First-principles data

## Al5InN6 (C2/m), (010) surface, 8.9 Å film
LDA results
remark: doubtful: it includes the strain energy of another functional's geometry
surface energy σ: 3.50 J m-2

## Nb2AlC MAX phase (P6_3/mmc), (10-10) surface, 10.8 Å film
GGA-PBE results
electron work function: 4.02 eV